Simulation summary

We ran r2SCAN + T-matrix and Boltzmann transport on Sr on Ga's site in wurtzite GaN (P63mc) (charge -1, no free-carrier scattering, 1e20 defects/cm³, averaged over directions) (remark: this method missed its lab check on dopants that give free carriers) and found that its lattice thermal conductivity at 300 K (with only the defect's mass change) is 217 W/(m K).

We ran LAK + Landauer transport on the Σ41 (443)[1-10] symmetric tilt grain boundary in bcc Ta (remark: the same calculation in r2SCAN missed its lab check) and found that its specific resistance is 0.746 fΩ m², its mean electron reflection probability is 55.0 % and its Landauer conductance per area is 0.7367 ×10¹⁵ S/m².

We ran DFT (r2SCAN) on interstitial Ag in beta-silicon nitride (μ_tot(q = +1) = 0 μB, μ_tot(q = 0) = 1 μB) (remark: from an extrapolated curve; such barriers missed their lab check, and real ones can be far lower) and found that its classical capture barrier from the configuration-coordinate curves (electron capture at charge +1) is 0.06 eV.

We ran r2SCAN+rVV10 on the reaction O-H* + MoOCl4 → O-MoCl4(OH)* on 4H-SiC(0001), with one OH on each top Si atom (0.98 nm² cell) (remark: on the hexagonally stacked one of this polytype's two terraces) and found that its length of the new H-O bond in the product is 1.04 Å and its length of the new Mo-O bond in the product is 1.95 Å.

We ran PBE0-D3(BJ)//ωB97X-D3(BJ) on the gas-phase dissociative ionization e⁻ + TiCp(NMe2)3 → Ti(NMe2)3⁺ + Cp + 2 e⁻ (remark: not checked against measurements) and found that its thermochemical threshold energy at 0 K is 8.87 eV.

We ran HSE06 + Boltzmann transport with a constant relaxation time on BaAl2Si2 (Cmcm) (r2SCAN structure, axes a < c < b) (remark: the same calculation in r2SCAN missed its lab check on Hall coefficients for a constant mean free path) and found that its ordinary weak-field Hall coefficient at 295 K (negative if electron-like) (field along a) is 15.4 ×10⁻¹⁰ m³/C, its ordinary weak-field Hall coefficient at 295 K (negative if electron-like) (field along b) is -23.2 ×10⁻¹⁰ m³/C, its ordinary weak-field Hall coefficient at 295 K (negative if electron-like) (field along c) is 1.51 ×10⁻¹⁰ m³/C and its ordinary weak-field Hall coefficient at 295 K (negative if electron-like) (averaged over directions) is -2.10 ×10⁻¹⁰ m³/C.

When the Sb vacancy at the coherent twin boundary on (111) in GaSb (F-43m) (a rotation twin, charge +1) is calculated with DFT (r2SCAN) (remark: not checked against measurements), the segregation energy (on the site nearest the fault plane, negative if bound, from the side of the polar fault on which the guest's energy is lower) is -0.047 eV.

We ran DFT (PBEsol) on Al2O3 (aluminum oxide) (R-3c) (corundum phase, [10-10] compression, transverse and shear stresses relaxed) (remark: not checked against measurements; in r2SCAN an instability sets in before the peak; the crystal gives way abruptly) and found that its ideal compressive strength (first peak of the true stress) is 176.3 GPa and its engineering compressive strain at the peak stress is 25 %.

When SiCl2N(CH3)2 adsorbed on Si-terminated IrSi(011) (axes b < a < c) is calculated with rev-vdW-DF2, the net Bader charge on the adsorbate is 0.12 e, the work function change on adsorption (one adsorbate per 1.57 nm²) is -0.48 eV and the highest harmonic wavenumber of the adsorbate is 3035 cm-1.

We ran RPBE-D3//r2SCAN+rVV10 on F2 on F-terminated wurtzite ZnO(10-10), 11.9 F per nm² (associative (non-dissociative) adsorption at 0.75 nm⁻²) (remark: not checked against measurements; the surface is metastable, as it has a lower form; at best metastable, as a reacted form is lower in r2SCAN+rVV10) and found that its adsorption energy (negative if bound) is -0.05 eV.

When an N vacancy near the interface of Si3N4 on the polar faces of GaN (6.0 Å into the GaN from interface 2, the N face, (000-1), of GaN against Si3N4, at a site bonded to 4 Ga, Fermi level at the VBM of GaN, against N2 molecules) is calculated with DFT (r2SCAN) (remark: one site in one model; not checked against measurements), the formation energy (charge +1) is 1.89 eV, the formation energy (charge 0) is 4.26 eV and the formation energy (charge -1) is 6.80 eV.

We ran DFT (r2SCAN) on an O atom (bonded to 3 Ga; 2.87 Å from the defect) (the lower in coupling of 2 such) at an O vacancy (charge 0; the missing O was bonded to 2 In and 1 Ga; nearest metals Ga at 1.6 Å, In at 1.9 Å, In at 2.4 Å, Ga at 3.0 Å and Ga at 3.4 Å) in non-crystalline In-Ga oxide of metal composition In:Ga = 1:2 (remark: such values missed their lab check; a learned potential made the glass) and found that its quadrupole coupling C_Q of ¹⁷O is 6.26 MHz and its field-gradient asymmetry η is 0.19.

We ran LAK on Pt2Te3 (R-3m) (crystal structure from r2SCAN) (remark: without dispersion, so weakly bound layers or chains may lie too far apart) and found that its ballistic conductance per area (across the (0001) plane) is 0.128 ×10¹⁵ S/m², its ballistic conductance per area (across the (10-10) plane) is 0.282 ×10¹⁵ S/m², its ballistic conductance per area (across the (11-20) plane) is 0.278 ×10¹⁵ S/m² and its ballistic conductance per area (across the (10-11) plane) is 0.283 ×10¹⁵ S/m².

When a slab model of the monoclinic ZrO2 (-111) surface (P21/c, free-standing, 5 cation layers) (O → 2 Cl substitution, 1 per 44 Å² on each side) is calculated with r2SCAN+rVV10 (remark: not checked against measurements), the spacing between cation layers 1 and 2 (counted from the surface, mean of both faces) is 3.143 Å and the spacing between cation layers 2 and 3 (counted from the surface, mean of both faces) is 3.170 Å.

When an O atom (bonded to 1 In and 3 Zn; 3.30 Å from the defect) at an O vacancy (charge 0; the missing O was bonded to 2 Ga and 1 Zn; nearest metals Ga at 1.3 Å, Ga at 1.7 Å, Zn at 2.3 Å, Ga at 3.1 Å and Zn at 3.1 Å) in amorphous indium gallium zinc oxide with an atomic ratio of In:Ga:Zn = 1:3:6 is calculated with LAK on r2SCAN geometries (remark: such values missed their lab check; a learned potential made the glass), the quadrupole coupling C_Q of ¹⁷O is 1.57 MHz.

We ran HSE06 on r2SCAN geometries on an In atom (bonded to 5 O; 3.96 Å from the defect) at an O vacancy (charge +2; the missing O was bonded to 1 Ga and 2 Zn; nearest metals Zn at 2.2 Å, Ga at 2.3 Å, Zn at 2.5 Å, Zn at 3.1 Å and Ga at 3.7 Å) in a-InGaZnO4 (low density, 5.53 g/cc) (remark: such values missed their lab check, which had only other elements; a learned potential made the glass) and found that its quadrupole coupling C_Q of ¹¹⁵In is -272 MHz.